Computed values

- amorphous In-Ga oxide (In:Ga = 3:1), In atom (bonded to 6 O at 2.04 to 2.54 Å), defect-free, quenched sample 3: r2SCAN with semicore states (remark: such values missed their lab check, which had only other elements; a learned potential made the glass) nuclear quadrupole interaction constant C_Q(¹¹⁵In) -405 MHz
- C14 Be2Re: r²SCAN (remark: not checked against measurements) (ρ₀λ)_a, constant mean free path 11.1 ×10⁻¹⁶ Ω m², (ρ₀λ)_c, constant mean free path 7.46 ×10⁻¹⁶ Ω m², ρλ averaged over directions at constant λ 9.55 ×10⁻¹⁶ Ω m²
- amorphous HfO2 with 6.7 OH per nm², Mo atom (bonded to O and 4 Cl, and to O of the surface) of intact adsorbed MoOCl4, coverage 0.84 per nm²: r2SCAN+rVV10 (remark: one small patch, and a learned potential made the glass; at best metastable, as a reacted form is lower; a bond of the surface opens) Mo–O bond length 1.68 Å, shortest Mo–Cl bond length 2.28 Å, longest Mo–Cl bond length 2.62 Å, r(Mo_ads–O_surf) 1.84 Å, height z (z = 0 at the top heavy atom of the adsorbate-free surface) 0.1 Å
- RuAl (space group Pm-3m), Co on Ru's site at the top of the slip by [001] on (110): r²SCAN (remark: this method probably overstates the magnetism) Q_Bader(Co), site nearest the fault plane -0.81 e, d_NN(Co), site closest to fault plane 2.454 Å, Q_Bader(Co), far from the fault -1.19 e, shortest interatomic distance to Co at a site far from the fault 2.55 Å
- C14 Laves phase Cu3Mg2Si: r2SCAN + Boltzmann transport (remark: this method missed its lab check) a-axis phonon-limited resistivity at 673 K 25.0 μΩ cm, c-axis phonon-limited resistivity at 673 K 11.0 μΩ cm, directionally averaged electron-phonon resistivity at 673 K 17.6 μΩ cm
- electron-induced dipolar dissociation of gaseous HfCl(NH3) into Cl⁻ and Hf(NH3)⁺: CCSD(T)//ωB97X-D3(BJ) (remark: not checked against measurements; spin-contaminated) 0 K thermochemical threshold energy 7.37 eV
- hexagonal boron nitride, Cr_i, with the pure elements as reservoirs: rev-vdW-DF2 with HSE06 band edges (remark: a lower state may be missing; not checked against measurements) formation energy (E_F = E_g/2) 4.11 eV, defect charge state q (E_F at midgap) 1 e
- beta-Ga2O3 (space group C2/m), P on O's site, charge 0, spin 1/2, on the O site with 3 Ga at a mean 1.91 Å, about Cs symmetry, nucleus: O with 3 Ga at 1.84 to 1.96 Å, 3.16 Å from the atom with the most spin, mean of 2 alike: HSE (remark: this charge is never the stable one) isotropic ¹⁷O HFCC -18.2 MHz, A_dip(¹⁷O) (A∥ = A_iso + 2A_dip) -3.92 MHz, ¹⁷O quadrupolar coupling constant C_Q 6.71 MHz, EFG asymmetry parameter η 0.03, spin density integrated over the atom's Voronoi cell 0.028 electrons, PAW-sphere s spin population of the atom 0.002 electrons